First-principles data

formula  symmetry  case  method  result  measured
cubic BSb  -  -  DFT-r2SCAN  Poisson's ratio (Hill) 0.163; HV (empirical estimate) 13.73 GPa; polycrystalline longitudinal sound velocity 6.106 km/s; polycrystalline transverse sound velocity 3.873 km/s; Debye temperature from elastic wave velocities 482.5 K  -
NiNbMo2  Fm-3m, No. 225  fixed TiNbMo2 cell  DFT-PBE  Poisson's ratio (Hill) 0.405  -
SnBi  Fm-3m, No. 225  -  optB86b-vdW  Poisson's ratio (Hill) 0.303; polycrystalline longitudinal sound velocity 3.049 km/s; polycrystalline transverse sound velocity 1.621 km/s; Debye temperature from elastic wave velocities 170.8 K  -
C  Fd-3m  -  DFT-PBE  Poisson's ratio (Hill) 0.073; HV (empirical estimate) 78.28 GPa; polycrystalline longitudinal sound velocity 17.93 km/s; polycrystalline transverse sound velocity 12.17 km/s; Debye temperature from elastic wave velocities 2212 K  Poisson's ratio = 0.07 (diamond, 298 K), Vickers hardness = 7000 kgf/mm² (diamond), longitudinal speed of sound = 18 km/s (diamond, 293 K), transverse speed of sound = 12300 m/s (diamond), Debye temperature = 1860 K (diamond, 3-layer polytype, calorimetric, fitted where Cm = half of 3R)